Si3Ge with a Ta2O5 overlayer | dielectric-dependent PBE0 (remark: a learned potential made the glass; this method failed its lab check) | calculated E_g,ins: 5.679 eV
GaN with a Tm0.8Y0.2O1.5 overlayer | dielectric-dependent PBE0 (remark: a learned potential made the glass; 4f levels left out) | calculated E_g,ins: 5.698 eV
InAs with an Y0.7Ga0.3O1.5 overlayer | dielectric-dependent PBE0 (remark: a learned potential made the glass; this method failed its lab check) | calculated E_g,ins: 5.533 eV
AlGaAs2 with a Ti0.7Y0.3O1.85 overlayer | dielectric-dependent PBE0 (remark: a learned potential made the glass; this method failed its lab check) | calculated E_g,ins: 4.907 eV
GaN with a MgxBa1−xO (x = 0.7) overlayer | dielectric-dependent PBE0 (remark: a learned potential made the glass) | calculated E_g,ins: 5.079 eV
GaN with a Ga0.6In0.4O1.5 overlayer | dielectric-dependent PBE0 (remark: a learned potential made the glass) | calculated E_g,ins: 3.628 eV
amorphous Hf0.6Ge0.4O2 on GaN | dielectric-dependent PBE0 (remark: a learned potential made the glass) | calculated E_g,ins: 6.241 eV
Si3Ge with a B0.8Si0.2O1.6 overlayer | dielectric-dependent PBE0 (remark: a learned potential made the glass; this method failed its lab check) | calculated E_g,ins: 10.384 eV